Computed values

olivine-type Tm2ZnS4 / DFT (PBEsol) / energy of formation -1.72 eV/atom
Td-WTe2 / PBE0 / energy of formation -0.17 eV/atom; vs experiment: formation enthalpy -38 kJ/mol, or -0.131 eV/atom (single crystal, 298.15 K, fluorine combustion calorimetry)
mullite-type PbAlO(BO3) / optB86b-vdW / energy of formation -2.47 eV/atom
rock-salt RbH (space group Fm-3m) / PBE+D3 / energy of formation -0.23 eV/atom; vs experiment: formation enthalpy -54 kJ/mol
orthorhombic Sr2Si5N8 (space group Pmn21, no. 31) / optB88-vdW / energy of formation -1.34 eV/atom
zinc-blende AlSb / r2SCAN+rVV10 / energy of formation -0.24 eV/atom; vs experiment: formation enthalpy -50.2 kJ/mol
hexagonal ReB2 (space group P63/mmc) / HSE06+D3 / energy of formation -0.52 eV/atom
KI (space group Fm-3m) / r2SCAN+rVV10, corrected for spin-orbit coupling / energy of formation -1.68 eV/atom; vs experiment: formation enthalpy -78.3 kcal/mol (NaCl type, 298 K)